Simulation summary

Calculations on Mg30CdZnO32 (P4/mmm) with DFT (r2SCAN) yield a mean Mg on-site force constant of 187 N/m, a mean Cd on-site force constant of 246 N/m, a mean Zn on-site force constant of 172 N/m and a mean O on-site force constant of 195 N/m.
With HSE06 with spin–orbit coupling, we obtain for holes in the valence band of AgScCr2O8 (I-4m2) a Seebeck coefficient α for a doping density of 1e+18/cm³ at 600 K of 705 μV K⁻¹, a Seebeck coefficient α for a doping density of 1e+19/cm³ at 600 K of 507 μV K⁻¹, a Seebeck coefficient α for a doping density of 1e+20/cm³ at 600 K of 311 μV K⁻¹ and a Seebeck coefficient α for a doping density of 1e+21/cm³ at 600 K of 129 μV K⁻¹.